Calculated properties

CuGaO2 in Pna21
functional: mBEEF
median energy of the optical transitions: 4.751 eV

Cs₄BiSbO₅ in Cm
functional: DFT (PBEsol)
median energy of the optical transitions: 6.902 eV

LaScAl₂O₆ in P3̄m1
functional: DFT (PBEsol)
median energy of the optical transitions: 8.723 eV

LiAgCrO₄ in I4̄, +2.4% axial strain in the [001] direction
functional: r2SCAN meta-GGA
median energy of the optical transitions: 4.478 eV
energy relative to the unstrained cell: 0.644 meV/atom
uniaxial stress, positive in tension: 0.587 GPa

Ca₅Bi₂O₂ in P4/mmm, (001) biaxial strain, ε∥ = +3.6%, ε⊥ = 0
functional: SOGGA11
median energy of the optical transitions: 3.689 eV
energy relative to the unstrained cell: 18.35 meV/atom
mean in-plane stress, positive in tension: 3.273 GPa

TlAlPo₂ in I4/mcm, +1.5% (001) biaxial strain
functional: DFT (PBEsol)
median energy of the optical transitions: 2.710 eV
energy relative to the unstrained cell: 1.839 meV/atom
mean in-plane stress, positive in tension: 0.643 GPa

mercuric cyanamide in P2₁/c, -0.5% (001) biaxial strain
functional: r2SCAN+rVV10
median energy of the optical transitions: 6.603 eV

Y2Ga4ScAlN8 in Amm2, -3% uniaxial strain along [001]
functional: DFT (PBEsol)
median energy of the optical transitions: 5.791 eV
energy relative to the unstrained cell: 1.575 meV/atom
uniaxial stress, positive in tension: -1.077 GPa

ordered Ba₀.₅Sr₀.₅O₂ in C2/m, external pressure of 16 GPa
functional: TASK
median energy of the optical transitions: 12.62 eV

CdN₄H₈Cl₂ in C2/m
functional: r2SCAN meta-GGA
median energy of the optical transitions: 10.61 eV

SnS₃ in P2₁/m, external pressure of 1.5 GPa
functional: TASK
median energy of the optical transitions: 2.455 eV

PbN3Cl in P21/m
functional: G0W0+BSE
median energy of the optical transitions: 6.122 eV

Hf₄Pt₄AlInSb₂ in I4̄
functional: DFT (PBEsol)
median energy of the optical transitions: 3.185 eV

K₂AuCuTe₂ in C2/m
functional: DFT (PBEsol)
median energy of the optical transitions: 3.701 eV

Ag₂HgSiSSe₃ in Cm
functional: r2SCAN-L
median energy of the optical transitions: 4.028 eV

KBiTi₂O₆ in R3
functional: HSE06+BSE
median energy of the optical transitions: 6.385 eV

zinc selenate in I4₁/a, -0.75% axial strain in the [100] direction
functional: rev-vdW-DF2
median energy of the optical transitions: 8.320 eV

BaSrLaBiO₆ in Cm
functional: rMS-RPBEl
median energy of the optical transitions: 7.629 eV

CsKCa2Sb2 in P4mm, on the lattice of CsKCa2Bi2
functional: HSE06+BSE
median energy of the optical transitions: 3.022 eV

AlHf₂NbO₈ in I4̄m2, -2.4% (001) biaxial strain
functional: DFT (PBEsol)
median energy of the optical transitions: 8.151 eV
energy relative to the unstrained cell: 17.03 meV/atom
mean in-plane stress, positive in tension: -9.467 GPa

germanous oxide in P4/nmm
functional: rev-vdW-DF2
median energy of the optical transitions: 4.835 eV

CdSnCl₆ in R3̄, at the lattice parameters of CdRhCl₆
functional: DFT (PBEsol)
median energy of the optical transitions: 7.668 eV

P₄Se₂S₃ in C2/c, at the lattice parameters of As₄Se₂S₃
functional: r2SCAN+D3(BJ)
median energy of the optical transitions: 4.546 eV

Mg2Ge3ZnO6 in Pm
functional: r2SCAN-L
median energy of the optical transitions: 5.998 eV

copper antimony disulphide in Pnma, external pressure of 3 GPa
functional: optPBE-vdW
median energy of the optical transitions: 3.152 eV

Lu3O4At in P4/mmm
functional: LC-ωPBE
median energy of the optical transitions: 14.41 eV

Y₅Ga₃N₈ in C222, at the lattice parameters of Sc₅Ga₃N₈
functional: DFT (PBEsol)
median energy of the optical transitions: 4.981 eV

AgNbWO₆ in P4̄2₁m
functional: r2SCAN meta-GGA
median energy of the optical transitions: 5.750 eV

Cu₂SiSe₃ in Cc
functional: r2SCAN meta-GGA
median energy of the optical transitions: 3.871 eV

Li3N in Cmcm
functional: r2SCAN meta-GGA
median energy of the optical transitions: 5.604 eV
energy relative to the Pm-3m structure: -9.22 meV/atom

SnCdSSe in P2/m, -2.4% (001) biaxial strain
functional: mBJ
median energy of the optical transitions: 3.616 eV

Ti₄O₄TeS₃ in I4mm
functional: rev-vdW-DF2
median energy of the optical transitions: 2.377 eV